DFT results

Calculations on wet-chemical oxidation of the Ge-Ge bond in the germanium model cluster GeH(GeH$_3$)$_2$-GeH$_3$ by aqueous H$_2$O$_2$ containing NH$_3$ (3 more explicit waters, c(etchant) = 1 mol/L, etchant preassembled, oxidation in one step) with ωB97M-V/C-PCM//B3LYP-D4 (remark: this method missed its lab check; the change with temperature is unreliable; ωB97M-V's barriers for Ge and SiGe are far above those from measured etch rates) yield a log10 of the per-bond transition state theory rate in s⁻¹ at 80 °C with 1 M preformed etchant complex of -10.1.

With r²SCAN+rVV10, we obtain for H diffusion along the coincidence interface of Mo(110) with two sheets of graphene (matched at 16:22 surface cells, rotated by 6.2°, graphene strained by -0.1% and -2.6%) (remark: the same calculation in r2SCAN missed its lab check; an idealized interface) a segregation energy referenced to the solute's lowest-energy site in bulk Mo (negative values favor segregation) of -1.03 eV.

Calculations on a Pb monomer on Os(0001) with transition-state theory on r²SCAN+rVV10 (remark: this method missed its lab check on barriers; only a scale, as the barrier is under 3 kT) yield a per-path rate constant for hopping in the lowest-barrier direction at 25 °C of 3.7e+10 s⁻¹, a per-path rate constant for hopping in the lowest-barrier direction at 100 °C of 6.7e+10 s⁻¹, a per-path rate constant for hopping in the lowest-barrier direction at 250 °C of 1.3e+11 s⁻¹ and a per-path rate constant for hopping in the lowest-barrier direction at 400 °C of 2e+11 s⁻¹.

With HSE06 on r²SCAN+rVV10 geometries, we obtain for HfO$_2$ in the orthorhombic Pbcn structure with 6.25% Si and 6.25% Sn substitution on the cation sublattice (zero stress, one Hf$_{28}$Si$_2$Sn$_2$O$_{64}$ special quasirandom structure (SQS)) (remark: not checked against measurements; the polar phase is strongly distorted) an offset of the highest occupied level from that of the polar Pca2_1 phase, aligned at the anions of -0.17 eV and an E$_{CBM}$ − E$_{CBM}$(polar Pca21 phase), aligned at the anions of -0.06 eV.

Calculations on a substitutional C impurity at the Si site next to an interstitial H atom in zinc-blende SiGe [F$\bar{4}$3m] (ordered alloy, total magnetic moment 0 μB for q = +1 and 1 μB for q = 0) with DD-r²SCAN (remark: the same atoms are lower as another defect; such values missed their lab check) yield an emission FWHM at 0 K for electron capture in charge state +1 of 0.09 eV.

With PW6B95-D3(BJ)//ωB97X-D3(BJ), we obtain for the gas-phase ligand exchange W((CH3)3CN)2(N(CH3)2)2 + AlH3 → WH((CH3)3CN)2(N(CH3)2) + AlH2(N(CH3)2) (remark: not checked against measurements) an enthalpy of reaction at 298 K of -34.9 kJ/mol.

Calculations on the reaction O-AlMe(OH)* + H2O → O-Al(OH)2* + CH4 (co-reactant's ligand exchange; following O-H* + AlMe3 → O-AlMe2* + CH4 and then O-AlMe2* + H2O → O-AlMe(OH)* + CH4; the grafted Al is bonded to one O and one OH of the surface) on α-cristobalite SiO2(101) with 4.9 single silanols per nm² (1.63 nm² cell) with r²SCAN+rVV10 yield a ZPE(TS) − ZPE(adsorbed reactants) of -0.15 eV, a zero-point energy correction to the transition-state energy relative to the separated reactants of -0.02 eV and a ΔZPE (separated reactants → separated products) of 0.04 eV.

With HSE06, we obtain for interstitial H in amorphous In-Sn oxide (In:Sn = 9:1) (153-atom sample no. 6, Fermi level at the conduction band minimum, against ½H2) (remark: a learned potential made the glass; the activation energy is too high, to judge by measurements on In-Ga-Zn oxides) an E$_f$ + E$_m$ (lowest formation energy, long-range migration barrier), q = +1 of -0.42 eV.